Computed values

Compound & Space group & System & Theory & Remark & ¹⁸³W A-tensor principal component with the smallest absolute value [MHz] & Principal ¹⁸³W hyperfine coupling constant (second largest in magnitude) [MHz] & Largest-magnitude principal value of the ¹⁸³W hyperfine tensor [MHz] \\
\hline
ordered Hf0.5Zr0.5O2 & Pc, no. 7 & W-H pair (W_Hf–H_i), polar orthorhombic phase, Hf and Zr in alternate (001) planes, charge -1, spin 1, about C1 symmetry, nucleus: W with 1 H at 1.70 Å and 6 O at 2.05 to 2.20 Å, part of the defect and with the most spin & HSE06 & transition-metal guests' couplings missed their lab check; much of the isotropic part may be the PAW potential's error; the PAW potential made test molecules' isotropic parts too large; the orbital term is left out, and may be large; the isotropic part lacks core polarization; in a test radical the isotropic part was over 25% off the all-electron value & -132 & -166 & -172 \\